Compound	Case	Theory	Remark	Total energy difference with respect to the polar Pca2_1 polymorph [meV per formula unit]
HfO2:Y,Mo (6.25 and 3.12 cat%, respectively) in the monoclinic P21/c phase	stress-free, one quasi-random Hf29Y2MoO64 cell	DFT (LDA)	not checked against measurements	-40.9
Sc/V co-doped tetragonal HfO2 (P42/nmc) with 3.12% Sc and 3.12% V on the cation sites	stress-free, one quasi-random Hf30ScVO64 cell	r2SCAN+rVV10	this method missed its lab check	45.8
monoclinic (P21/c) Hf0.25Zr0.75O2 with Ba on 6.25% of the cation sites and compensating vacancies on 3.12% of the O sites	stress-free, one quasi-random Zr23Hf7Ba2O62 cell	HSE06 on r2SCAN+rVV10 geometries	not checked against measurements	-34.9
monoclinic (P21/c) Hf0.5Zr0.5O2 with La on 6.25% of the cation sites, Ce on 3.12% of the cation sites and compensating vacancies on 1.56% of the O sites	stress-free, one quasi-random Zr15Hf14La2CeO63 cell	DFT (r2SCAN)	not checked against measurements	-22.0
monoclinic (P21/c) HfO2 with Al on 3.12% of the cation sites and P on 3.12% of the cation sites	stress-free, one quasi-random Hf30AlPO64 cell	DFT (LDA)	not checked against measurements; a more distorted form of the stress-free polar phase is lower	-49.6
antipolar Pbca-Hf0.5Zr0.5O2 with 6.25% of the host cations replaced by sodium and 4.69% of the oxygen sites left vacant to compensate	stress-free, one quasi-random Hf15Zr15Na2O61 cell	r2SCAN+rVV10	not checked against measurements	-26.9
nonpolar orthorhombic Pbcn ZrO2 co-doped with 6.25% La on the cation sublattice and 3.12% Cl on the anion sublattice	stress-free, one quasi-random Zr30La2O62Cl2 cell	r2SCAN+rVV10	not checked against measurements	44.6
Y/P-codoped HfO2 in the antipolar Pbca phase, 3.12 cation% Y and 3.12 cation% P	stress-free, one quasi-random Hf30YPO64 cell	DFT (r2SCAN)	not checked against measurements	0.7
antipolar orthorhombic (Pbca) Hf0.25Zr0.75O2 with Ge on 3.12% of the cation sites	stress-free, one quasi-random Zr24Hf7GeO64 cell	HSE06 on r2SCAN+rVV10 geometries	not checked against measurements	8.8
centrosymmetric orthorhombic (Pbcn) HfO2 with Ca dopants on 6.25% and Ta dopants on 12.5% of the metal sites	stress-free, one quasi-random Hf26Ta4Ca2O64 cell	r2SCAN+rVV10	not checked against measurements	47.2
HfO2:Ga,V (9.38 and 9.38 cat%, respectively) in the monoclinic P21/c phase	stress-free, one quasi-random Hf26Ga3V3O64 cell	DFT-PBEsol	not checked against measurements	-50.0
antipolar Pbca-Hf0.25Zr0.75O2 with 3.12% of the host cations replaced by barium and 1.56% of the oxygen sites left vacant to compensate	stress-free, one quasi-random Zr24Hf7BaO63 cell	DFT (LDA)	not checked against measurements	-14.0